orthorhombic SrZrO$_{3}$ in Pnma; DD-RSH-CAM; calculated E$_{g}$ (DD-RSH-CAM) 6.61 eV
GaAlN2 in Pmc21; DD-RSH-CAM; calculated E$_{g}$ (DD-RSH-CAM) 5.03 eV
YAlN$_{2}$ in Pmc2$_{1}$; DD-RSH-CAM; calculated E$_{g}$ (DD-RSH-CAM) 3.09 eV
As8Se3S9 in P-1; DD-RSH-CAM; calculated E$_{g}$ (DD-RSH-CAM) 1.50 eV
Mg$_{3}$Te$_{2}$Se in Cc; DD-RSH-CAM; calculated E$_{g}$ (DD-RSH-CAM) 3.88 eV
BaC$_{2}$O$_{2}$N$_{4}$·3H$_{2}$O in P2$_{1}$/c; DD-RSH-CAM; calculated E$_{g}$ (DD-RSH-CAM) 8.12 eV
K$_{2}$GeAs$_{2}$ in Ibam; DD-RSH-CAM; calculated E$_{g}$ (DD-RSH-CAM) 1.97 eV
orthorhombic BeSiN$_{2}$ in Pna2$_{1}$; DD-RSH-CAM; calculated E$_{g}$ (DD-RSH-CAM) 7.49 eV